Calculated properties

When a gain peak (mostly the antisymmetric C-H stretch of CH3 bonded to O) in the infrared difference spectrum (after less before, reacting groups only, field normal to the surface, 20 cm-1 line width) of the step O-H* + Si(nPr)(OMe)3 → O-Si(OMe)3* + C3H8 on α-cristobalite SiO2(101) surface with 4.9 single silanol groups per nm² (1.6 nm² surface cell) is calculated with r2SCAN+rVV10 (remark: not checked against measurements; the product may have lower forms), the increase in infrared intensity per cell (equivalent single line of the same height) is 23 km/mol.
When a gain peak (mostly the bend of NH bonded to two Si) in the infrared difference spectrum (after less before, reacting groups only, field normal to the surface, 20 cm-1 line width) of the step N-H* + SiMe3(NMe2) → N-SiMe3* + HNMe2 on β-Si3N4(10-10) with NH2 and NH coverages of 4.5 and 4.5 nm⁻² (1.3 nm² surface cell) is calculated with r2SCAN+rVV10 (remark: not checked against measurements; the product may have lower forms), the increase in infrared intensity per cell (equivalent single line of the same height) is 78 km/mol.
When a gain peak (mostly the antisymmetric C-H stretch of CH3 bonded to N) in the infrared difference spectrum (after less before, reacting groups only, field normal to the surface, 20 cm-1 line width) of the step Hf(NEtMe)4 → Hf(NEtMe)3* + NEtMe* on bare p(2x2) Si(100) slab with buckled Si–Si dimers (1.2 nm² surface cell) is calculated with r2SCAN+rVV10 (remark: not checked against measurements; the product may have lower forms), the increase in infrared intensity per cell (equivalent single line of the same height) is 30 km/mol.
When a gain peak (mostly the symmetric P-H stretch of PH2 bonded to P) in the infrared difference spectrum (after less before, reacting groups only, field normal to the surface, 20 cm-1 line width) of the step PH3(g) + H* → PH2* + H2(g) (at a surface P atom; with one H on each dimer) on In0.5Ga0.5P(001)-(2×2):H (1.3 nm² surface cell) is calculated with r2SCAN+rVV10 (remark: not checked against measurements; the product may have lower forms), the increase in infrared intensity per cell (equivalent single line of the same height) is 8.4 km/mol.
When a gain peak (mostly the S-H stretch of hydrogen-bonded SH2 bonded to Zn; the higher in wavenumber of 2 such) in the infrared difference spectrum (after less before, reacting groups only, field normal to the surface, 20 cm-1 line width) of the step S-H* + MoO2Cl2 → S-MoO2Cl* + HCl on H2S/zb-ZnS(110) (one molecule per top-layer Zn, 1/3 dissociated into SH and H) (1.2 nm² surface cell) is calculated with r2SCAN+rVV10 (remark: not checked against measurements; the product may have lower forms), the increase in infrared intensity per cell (equivalent single line of the same height) is 10 km/mol.
When a gain peak (mostly the antisymmetric deformation of CH3 bonded to N) in the infrared difference spectrum (after less before, reacting groups only, field normal to the surface, 20 cm-1 line width) of the step SiMe3* → SiMe2* + Me* (earlier: SiMe3(NMe2) dissociates at its bond to NMe2) on clean Ir(111) surface (1.0 nm² surface cell) is calculated with r2SCAN+rVV10 (remark: not checked against measurements; the product may have lower forms), the increase in infrared intensity per cell (equivalent single line of the same height) is 2.8 km/mol.
We ran r2SCAN+rVV10 on a gain peak (mostly the antisymmetric deformation of CH3 bonded to Si; the 3rd highest in wavenumber of 3 such) in the infrared difference spectrum (after less before, reacting groups only, field normal to the surface, 20 cm-1 line width) of the step SiMe3Cl → SiMe3* + Cl* on bare α-Al2O3(0001) slab (1.4 nm² surface cell) (remark: not checked against measurements; other bonds also changed, which the equation doesn't show; the product may have lower forms) and found that its increase in infrared intensity per cell (equivalent single line of the same height) is 3.3 km/mol.
We ran r2SCAN+rVV10 on a gain peak (mostly the Si-H stretch of SiH bonded to Hf and two O) in the infrared difference spectrum (after less before, reacting groups only, field normal to the surface, 20 cm-1 line width) of the step O-H* + SiH3(NSi2H6) → O-SiH3* + disilazane on hydroxylated monoclinic HfO2(-111) with terminal and bridging OH densities of 2.3 and 2.3 nm⁻² respectively (1.3 nm² surface cell) (remark: not checked against measurements; the product may have lower forms) and found that its increase in infrared intensity per cell (equivalent single line of the same height) is 53 km/mol.